β-Si3N4(0001) with 6.0 NH2 and 6.0 NH per nm², etch step (*N)2(*NH)SiF + HF(g) → (*N)2SiF2···*NH2 (HF adding across the Si-N back bond (to *NH); biaxially strained by -4%), 1.38 nm² cell by transition-state theory on HSE06-D3(BJ)//r²SCAN+rVV10 with a ωB97M-V cluster correction (remark: r2SCAN+rVV10 missed its lab check on barriers; a lower path may exist) → log10 of the rate constant of crossing the barrier in s⁻¹ (from the adsorbed state, 25 °C) -19.7, log10 of the rate constant of crossing the barrier in s⁻¹ (from the adsorbed state, 250 °C) -5.9, log10 of the rate constant of crossing the barrier in s⁻¹ (from the adsorbed state, 600 °C) 1.4
α-cristobalite SiO2(101) with 4.9 single Si-OH groups per nm², reaction O-Y(MeCp)2* + O3 → O-Y(MeCp)(MeCpO3)* (oxidant's insertion; following O-H* + Y(MeCp)3 → O-Y(MeCp)2* + MeCpH; the grafted Y is bonded to one O and one OH of the surface), surface cell area 1.63 nm² by transition-state theory on HSE06-D3(BJ)//r²SCAN+rVV10 (remark: not checked against measurements; an electron probably moves on adsorption; its electronic state is in doubt; one determinant describes ozone poorly; the surface has already gained unpaired spins) → log10 of the rate constant of crossing the barrier in s⁻¹ (from the adsorbed state, 100 °C) 7.3, log10 of the rate constant of crossing the barrier in s⁻¹ (from the adsorbed state, 200 °C) 8.2, log10 of the rate constant of crossing the barrier in s⁻¹ (from the adsorbed state, 300 °C) 8.7, log10 of the rate constant of crossing the barrier in s⁻¹ (from the adsorbed state, 400 °C) 9.1
otherwise H-covered Ge(001) with a (2×1) reconstruction, reaction Ga(C2H5)2* → GaH(C2H5)* + C2H4(g) (β-hydride elimination; the group's β H atom goes to the Ga atom that bore the alkyl) at the two atoms of one dimer (Ge-Ga(C2H5)2 and Ge-H), surface cell area 2.56 nm² by transition-state theory on r²SCAN+rVV10 (remark: not checked against measurements; the products lie above the transition state) → log10 of the rate constant of crossing the barrier in s⁻¹ (300 °C) 1.8, log10 of the rate constant of crossing the barrier in s⁻¹ (400 °C) 3.5, log10 of the rate constant of crossing the barrier in s⁻¹ (500 °C) 4.7
fluorinated (0001)-oriented alpha-phase Al2O3, fluorine areal density 10.2×10¹⁴ cm⁻², ligand transfer F* + AlCl2(CH3) → Cl* + AlFCl(CH3), which hands Cl to a top Al atom (originally bonded to 2 O and 2 F), surface unit cell of 1.37 nm² by transition-state theory on rev-vdW-DF2//r²SCAN+rVV10 (remark: r2SCAN+rVV10 missed its lab check on barriers; a higher saddle may lie on the way; a lower path may exist; the products lie above the transition state; the starting site has a lower form) → log10 of the rate constant of crossing the barrier in s⁻¹ (from the adsorbed state, 150 °C) 5.3, log10 of the rate constant of crossing the barrier in s⁻¹ (from the adsorbed state, 250 °C) 6.7, log10 of the rate constant of crossing the barrier in s⁻¹ (from the adsorbed state, 350 °C) 7.7
hydrogen-terminated Si(001)-2×1 surface, reaction GeH3SiH3(g) + H* → SiH3* + GeH4(g) (exchange with a surface group; the molecule's Si atom gives one of its own H atoms to the leaving group, and takes the surface's) at a surface Ge atom next to Si, 2.36 nm² surface cell by transition-state theory on rev-vdW-DF2//r²SCAN+rVV10 (remark: not checked against measurements) → log10 of the rate constant of crossing the barrier in s⁻¹ (from the adsorbed state, 800 °C) 4.9, log10 of the rate constant of crossing the barrier in s⁻¹ (from the adsorbed state, 1000 °C) 6.2
hydroxylated rutile SnO2(110), with 4.7 terminal OH and 4.7 bridging OH per nm², reaction O-H* + Sn(hmds)2 → O-Sn(hmds)* + SiMe3(NHSiMe3) (first ligand exchange; hmds = bis(trimethylsilyl)amido), 1.29 nm² cell by transition-state theory on HSE06-D3(BJ)//r²SCAN+rVV10 (remark: r2SCAN+rVV10 missed its lab check on barriers; crowded by its periodic images; other bonds change too; sensitive to the slab's thickness) → log10 of the rate constant of crossing the barrier in s⁻¹ (from the adsorbed state, 100 °C) 7.6, log10 of the rate constant of crossing the barrier in s⁻¹ (from the adsorbed state, 200 °C) 8.6, log10 of the rate constant of crossing the barrier in s⁻¹ (from the adsorbed state, 300 °C) 9.3, log10 of the rate constant of crossing the barrier in s⁻¹ (from the adsorbed state, 400 °C) 9.7